Calculated properties

crystal, symmetry, functional, remark, formation energy per atom [eV/atom], observed
Sc4Ag3Rh, Im-3m, LDA, -, -0.47, -
SiO2, I41/amd, GGA-PBEsol, -, -2.76, "SiO2 (alpha quartz, P3121): formation enthalpy = -910.7 kJ/mol (single crystal, 298.15 K)"
LiMgAgSn, "F-43m, no. 216", PET-OMAD-S (machine-learned potential), -, -0.29, -
copper indium ditelluride, "I-42d, no. 122", LDA, -, -0.21, "formation enthalpy = -107.1 kJ/mol, or -0.2775 eV/atom"
Mo2ZrCN2, P3m1, r2SCAN+SOC, -, -0.59, -
WMoN, "R3m, no. 160", LDA, -, -0.62, -
BaLi5, "P6/mmm, no. 191", GGA-PBEsol, -, 0.02, -
HfTaCN, "P3m1, no. 156", r²SCAN, -, -1.21, -
TiRu2Al, "P4/mmm, no. 123", SevenNet-0 (machine-learned potential), -, -0.82, -
TiNbCP, "P4/mmm, no. 123", GGA-PBE, -, -0.58, -
LiAuSn, "P63/mmc, no. 194", LDA, doubtful: it includes the strain energy of another functional's geometry, -0.49, -
rock-salt ScBi, Fm-3m, LDA, -, -0.79, -